Calculated properties

CaO6SnTe (P-31c) by r2SCAN → gap slope with pressure 40.0 meV/GPa, theoretical gap slope with log volume -3.80 eV, theoretical least direct gap slope with log volume -4.04 eV, hydrostatic bulk modulus 95.0 GPa
C14H12CuN8S2 (C2/c) by r²SCAN+rVV10 → gap slope with pressure -55.6 meV/GPa, theoretical gap slope with log volume 0.85 eV, theoretical least direct gap slope with log volume 0.90 eV, hydrostatic bulk modulus 15.4 GPa
Tl2SnS3 (C2/m) by r²SCAN+rVV10 → gap slope with pressure -130 meV/GPa, theoretical gap slope with log volume 3.37 eV, hydrostatic bulk modulus 25.8 GPa
C9H12N4O (P21) by r²SCAN+rVV10 → gap slope with pressure -94.2 meV/GPa, theoretical gap slope with log volume 1.19 eV, theoretical least direct gap slope with log volume 1.15 eV, hydrostatic bulk modulus 12.6 GPa
Nd2S2Te (P-3m1) by r²SCAN+rVV10 (remark: 4f levels left out) → gap slope with pressure -6.3 meV/GPa, theoretical gap slope with log volume 0.40 eV, theoretical least direct gap slope with log volume 1.81 eV, hydrostatic bulk modulus 63.4 GPa
Y4Zr3O12 (P1) by r2SCAN → gap slope with pressure 7.2 meV/GPa, theoretical gap slope with log volume -1.26 eV, theoretical least direct gap slope with log volume -2.87 eV, hydrostatic bulk modulus 174 GPa
Cd2GeP4Sn (I-4) by r2SCAN → gap slope with pressure 84.0 meV/GPa, theoretical gap slope with log volume -5.81 eV, theoretical least direct gap slope with log volume -5.81 eV, hydrostatic bulk modulus 69.2 GPa
BS4SbSn (P21) by r²SCAN+rVV10 → gap slope with pressure -176 meV/GPa, theoretical gap slope with log volume 3.35 eV, theoretical least direct gap slope with log volume 3.02 eV, hydrostatic bulk modulus 19.0 GPa
Sr2OIF (Cmme) by r²SCAN+rVV10 → gap slope with pressure 26.4 meV/GPa, theoretical gap slope with log volume -0.83 eV, theoretical least direct gap slope with log volume -0.86 eV, hydrostatic bulk modulus 31.4 GPa
KVO2(SO4)·H2O (P212121) by r2SCAN → gap slope with pressure 6.9 meV/GPa, theoretical gap slope with log volume -0.22 eV, theoretical least direct gap slope with log volume -0.22 eV, hydrostatic bulk modulus 31.8 GPa
Ga2Mg2S3Te2 (P-3m1) by r²SCAN+rVV10 → gap slope with pressure -103 meV/GPa, theoretical gap slope with log volume 3.56 eV, theoretical least direct gap slope with log volume 1.13 eV, hydrostatic bulk modulus 34.6 GPa
Ag2CaCoF6 (P21/c) by r²SCAN+U → gap slope with pressure 1.7 meV/GPa, theoretical gap slope with log volume -0.14 eV, theoretical least direct gap slope with log volume -0.25 eV, log moment slope with log volume -0.01, hydrostatic bulk modulus 82.7 GPa